First-principles data

Task: estimate the DFT (r2SCAN) result for Li₃AuN₆ (space group No. 156) (remark: the magnetic order is undecided).
Answer: maximum local magnetic moment 0.05 μB, saturation magnetization 0.04 T, absolute value of the spin polarization at EF 8 % and energy of the lowest non-ferromagnetic order relative to the ferromagnetic state 0.6 meV per magnetic atom

Task: estimate the DFT (r2SCAN) result for La2Mg (space group I4/mmm).
Answer: maximum local magnetic moment 0.21 μB, saturation magnetization 0.09 T, absolute value of the spin polarization at EF 16 % and energy of the lowest non-ferromagnetic order relative to the ferromagnetic state 20 meV per magnetic atom

Q: What does DFT (r2SCAN) give for ZrCoSi (space group No. 62) (remark: the magnetic order is undecided)?
A: The maximum local magnetic moment is 0.84 μB, the saturation magnetization is 0.21 T, the absolute value of the spin polarization at EF is 15 % and the energy of the lowest non-ferromagnetic order relative to the ferromagnetic state is 1 meV per magnetic atom.

Task: estimate the DFT (r2SCAN) result for Ti₄H₃ (space group No. 220).
Answer: maximum local magnetic moment 0.45 μB, saturation magnetization 0.00 T, absolute value of the spin polarization at EF 0.0 % and energy of the lowest non-ferromagnetic order relative to the ferromagnetic state -6 meV per magnetic atom

Q: What does DFT (r2SCAN) give for V₅Ni₃P₄ (space group No. 6)?
A: The maximum local magnetic moment is 0.95 μB, the saturation magnetization is 0.00 T, the absolute value of the spin polarization at EF is 0.0 % and the energy of the lowest non-ferromagnetic order relative to the ferromagnetic state is -5 meV per magnetic atom.

Task: estimate the DFT (r2SCAN) result for Fe₄Al (space group No. 166).
Answer: maximum local magnetic moment 2.63 μB, saturation magnetization 1.90 T, absolute value of the spin polarization at EF 40 % and energy of the lowest non-ferromagnetic order relative to the ferromagnetic state 118 meV per magnetic atom

Q: What does DFT (r2SCAN) give for KPtO₃ (space group No. 221)?
A: The maximum local magnetic moment is 0.61 μB, the saturation magnetization is 0.32 T, the absolute value of the spin polarization at EF is 65 % and the energy of the lowest non-ferromagnetic order relative to the ferromagnetic state is 64 meV per magnetic atom.

Task: estimate the DFT (r2SCAN) result for Ni2RuBe2 (space group I4/mmm) (remark: the magnetic order is undecided).
Answer: maximum local magnetic moment 0.70 μB, saturation magnetization 0.38 T, absolute value of the spin polarization at EF 37 % and energy of the lowest non-ferromagnetic order relative to the ferromagnetic state 3 meV per magnetic atom

Q: What does r2SCAN+U give for Li2Cu2CoO5 (space group C2/m)?
A: The maximum local magnetic moment is 0.85 μB and the absolute value of the spin polarization at EF is 98 %.

Q: What does DFT (r2SCAN) give for TiNb₂Ge (space group No. 131)?
A: The maximum local magnetic moment is 0.35 μB, the saturation magnetization is 0.13 T, the absolute value of the spin polarization at EF is 6 % and the energy of the lowest non-ferromagnetic order relative to the ferromagnetic state is 5 meV per magnetic atom.

Q: What does DFT (r2SCAN) give for Ba2Cu2Hg (space group R-3m)?
A: The maximum local magnetic moment is 0.08 μB, the saturation magnetization is 0.03 T and the absolute value of the spin polarization at EF is 0.0 %.

Q: What does r2SCAN+rVV10 give for Ti3Te (space group Pm-3n) (remark: the magnetic order is undecided)?
A: The maximum local magnetic moment is 0.31 μB, the saturation magnetization is 0.23 T, the absolute value of the spin polarization at EF is 25 % and the energy of the lowest non-ferromagnetic order relative to the ferromagnetic state is 1 meV per magnetic atom.

Task: estimate the r2SCAN+rVV10 result for U₃ZrSb₅ (space group No. 193).
Answer: maximum local magnetic moment 2.52 μB, saturation magnetization 0.40 T, absolute value of the spin polarization at EF 72 % and energy of the lowest non-ferromagnetic order relative to the ferromagnetic state 7 meV per magnetic atom

Q: What does DFT (r2SCAN) give for PaH2 (space group R-3m)?
A: The maximum local magnetic moment is 0.71 μB, the saturation magnetization is 0.36 T, the absolute value of the spin polarization at EF is 61 % and the energy of the lowest non-ferromagnetic order relative to the ferromagnetic state is 12.5 meV per magnetic atom.

Q: What does DFT (r2SCAN) give for Sc₂NH (space group No. 166) (remark: the magnetic order is undecided)?
A: The maximum local magnetic moment is 0.08 μB, the saturation magnetization is 0.12 T, the absolute value of the spin polarization at EF is 37 % and the energy of the lowest non-ferromagnetic order relative to the ferromagnetic state is 3 meV per magnetic atom.

Task: estimate the DFT (r2SCAN) result for Co₂TcO₆ (space group No. 162) (remark: the magnetic order is undecided).
Answer: maximum local magnetic moment 0.55 μB, saturation magnetization 0.14 T, absolute value of the spin polarization at EF 89 % and energy of the lowest non-ferromagnetic order relative to the ferromagnetic state 2 meV per magnetic atom